DFT results

TS1 for Mo–O cleavage by H2SO4 in the MoO3 cluster model MoO2(OH)-OMoO2OH in aqueous solution, 3 further explicit waters, etchant at 1 mol/L, its parts already together, a path on which the metal first binds the new group; at this point: Mo-O forms / B3LYP-D4/C-PCM / abs(ν_imag) 52 cm^-1
saddle point for the gas-phase Hf(OH)Cl3 + H2O → Hf(OH)2Cl2 + HCl protonolysis reaction, singlet path / ωB97X-D3(BJ) / imaginary-mode wavenumber (magnitude) 392 cm^-1 / net Hirshfeld charge on the first reactant moiety 0.01 e
transition state of the gas-phase abstraction Cu(Me-amd) + CH3 → Cu(CH3NC(CH2)NCH3) + CH4, doublet path; Me-amd: N,N'-dimethylacetamidinate / ωB97X-D3(BJ) / imaginary-mode wavenumber (magnitude) 1726 cm^-1 / net Hirshfeld charge on the first reactant moiety -0.01 e / excess of spin-up over spin-down electrons on the first reactant's atoms 0.47
the transition state of the gas-phase protolysis Ta(CH3O)5 + HI → Ta(CH3O)4I + CH3OH, singlet path / ωB97X-D3(BJ) / imaginary-mode wavenumber (magnitude) 85 cm^-1 / net Hirshfeld charge on the first reactant moiety 0.06 e
the transition state of the gas-phase protolysis SiF3CH3 + HF → SiF4 + CH4, singlet path / ωB97X-D3(BJ) / imaginary-mode wavenumber (magnitude) 966 cm^-1 / Si–H distance for the extra bond between the two reactants 1.79 Å / MBO of the extra Si–H bond between the two reactants 0.15 / net Hirshfeld charge on the first reactant moiety 0.03 e
saddle point for the gas-phase BI(CH3)2 + HI → BI2CH3 + CH4 protonolysis reaction, singlet path / ωB97X-D3(BJ) / imaginary-mode wavenumber (magnitude) 899 cm^-1 / B–H distance for the extra bond between the two reactants 1.42 Å / MBO of the extra B–H bond between the two reactants 0.25 / net Hirshfeld charge on the first reactant moiety -0.04 e
the transition state of the gas-phase protolysis SiH(CH3)3 + CH3C(O)OH → Si(CH3)3(OC(CH3)(O)) + H2, singlet path / ωB97X-D3(BJ) / imaginary-mode wavenumber (magnitude) 812 cm^-1 / Si–H distance for the extra bond between the two reactants 2.21 Å / MBO of the extra Si–H bond between the two reactants 0.14 / net Hirshfeld charge on the first reactant moiety 0.04 e
transition state of the gas-phase insertion TaH3Cp2 + SiF2 → TaH2(SiHF2)Cp2, singlet path / ωB97X-D3(BJ) / imaginary-mode wavenumber (magnitude) 163 cm^-1 / net Hirshfeld charge on the first reactant moiety 0.28 e
transition state of the gas-phase ligand exchange Hf(N(CH3)2)3Cp + AlH3 → HfH(N(CH3)2)3 + AlH2Cp, singlet path, step 1 of 2 / ωB97X-D3(BJ) / imaginary-mode wavenumber (magnitude) 68 cm^-1 / Hf–Al distance for the extra bond between the two reactants 3.26 Å / MBO of the extra Hf–Al bond between the two reactants 0.20 / net Hirshfeld charge on the first reactant moiety 0.18 e
transition state of the gas-phase ligand exchange Rh(acac)(cod) + Al(CH3)2Cl → Rh(cod)Cl + Al(acac)(CH3)2, singlet path, step 2 of 2; acac: acetylacetonate, cod: 1,5-cyclooctadiene / ωB97X-D3(BJ) / imaginary-mode wavenumber (magnitude) 104 cm^-1 / net Hirshfeld charge on the first reactant moiety 0.25 e
the transition state of the gas-phase protolysis Ti(CH3)2Cp2 + HI → Ti(CH3)Cp2I + CH4, singlet path, step 1 of 2 / ωB97X-D3(BJ) / imaginary-mode wavenumber (magnitude) 813 cm^-1 / net Hirshfeld charge on the first reactant moiety 0.18 e
the transition state of the gas-phase abstraction Ni(dmap)2 + CH3 → Ni(CH3N(CH3)CH2CH(CH2)O)(dmap) + CH4, doublet path; dmap: 1-dimethylamino-2-propoxide / ωB97X-D3(BJ) / imaginary-mode wavenumber (magnitude) 1790 cm^-1 / net Hirshfeld charge on the first reactant moiety 0.04 e / excess of spin-up over spin-down electrons on the first reactant's atoms 0.51
transition state of the gas-phase ligand exchange Ti(CH3)2Cp2 + Zn(C2H5)2 → Ti(C2H5)(CH3)Cp2 + Zn(C2H5)(CH3), singlet path / ωB97X-D3(BJ) / imaginary-mode wavenumber (magnitude) 103 cm^-1 / Ti–Zn distance for the extra bond between the two reactants 2.65 Å / MBO of the extra Ti–Zn bond between the two reactants 0.24 / net Hirshfeld charge on the first reactant moiety 0.05 e
saddle point for the gas-phase MoF6 + HBr → MoBrF5 + HF protonolysis reaction, singlet path / ωB97X-D3(BJ) / imaginary-mode wavenumber (magnitude) 698 cm^-1 / net Hirshfeld charge on the first reactant moiety -0.05 e
gas-phase ligand-exchange TS for W(CH3)3Br2 + Al(CH3)3 → W(CH3)4Br + Al(CH3)2Br, doublet path, step 1 of 2 / ωB97X-D3(BJ) / imaginary-mode wavenumber (magnitude) 39 cm^-1 / net Hirshfeld charge on the first reactant moiety 0.28 e / excess of spin-up over spin-down electrons on the first reactant's atoms 0.98
gas-phase ligand-exchange TS for Co(CH2CHCH2)(CO)3 + BCl3 → CoCl(CO)3 + BCl2CH2CHCH2, singlet path, step 2 of 2 / ωB97X-V / imaginary-mode wavenumber (magnitude) 44 cm^-1 / net Hirshfeld charge on the first reactant moiety 0.22 e
first-order saddle point along the gas-phase silylation pathway from IrCl(CO)3 + SiHCl3 to Ir(SiCl3)(CO)3 + HCl, singlet path, step 2 of 2 / ωB97X-D3(BJ) / imaginary-mode wavenumber (magnitude) 590 cm^-1 / Ir–H distance for the extra bond between the two reactants 1.84 Å / MBO of the extra Ir–H bond between the two reactants 0.29 / net Hirshfeld charge on the first reactant moiety 0.06 e
gas-phase ligand-exchange TS for MoF5 + BCl3 → MoClF4 + BCl2F, doublet path / ωB97X-D3(BJ) / imaginary-mode wavenumber (magnitude) 160 cm^-1 / net Hirshfeld charge on the first reactant moiety -0.10 e / excess of spin-up over spin-down electrons on the first reactant's atoms 0.98
the transition state of the gas-phase protolysis MoCp2Cl2 + HCl → MoCpCl3 + CpH, triplet path / ωB97X-D3(BJ) / imaginary-mode wavenumber (magnitude) 170 cm^-1 / net Hirshfeld charge on the first reactant moiety -0.06 e / excess of spin-up over spin-down electrons on the first reactant's atoms 1.95
transition state of the gas-phase oxidative addition Rh(acac)(cod) + CH3CH2I → Rh(C2H5)(acac)(cod)I, singlet path; acac: acetylacetonate, cod: 1,5-cyclooctadiene / ωB97X-D3(BJ) / imaginary-mode wavenumber (magnitude) 368 cm^-1 / net Hirshfeld charge on the first reactant moiety 0.00 e
transition state of the gas-phase oxidative addition Cu(acac) + NH3 → CuH(acac)(NH2), triplet path; acac: acetylacetonate / ωB97X-D3(BJ) / imaginary-mode wavenumber (magnitude) 1634 cm^-1 / net Hirshfeld charge on the first reactant moiety 0.22 e / excess of spin-up over spin-down electrons on the first reactant's atoms 1.18
transition state (TS) of IrCl(CO)3 + SiH3N(CH3)2 → Ir(N(CH3)2)(CO)3 + SiH3Cl, a gas-phase ligand exchange, singlet path / ωB97X-D3(BJ) / imaginary-mode wavenumber (magnitude) 32 cm^-1 / C–N distance for the extra bond between the two reactants 3.90 Å / MBO of the extra C–N bond between the two reactants 0.12 / net Hirshfeld charge on the first reactant moiety 0.08 e
TS2 for Ti–O cleavage in Ti(OH)3-OTi(OH)3 (TiO2 cluster model) by F⁻ in water, 3 further explicit waters, etchant at 1 mol/L, a path on which the metal first binds the new group; at this point: Ti-O breaks / B3LYP-D4/C-PCM / abs(ν_imag) 41 cm^-1
the transition state of the gas-phase abstraction ZrF4 + GeH3 → ZrF3 + GeH3F, doublet path / ωB97X-D3(BJ) / imaginary-mode wavenumber (magnitude) 71 cm^-1 / Zr–Ge distance for the extra bond between the two reactants 3.16 Å / MBO of the extra Zr–Ge bond between the two reactants 0.33 / net Hirshfeld charge on the first reactant moiety -0.31 e / excess of spin-up over spin-down electrons on the first reactant's atoms 0.78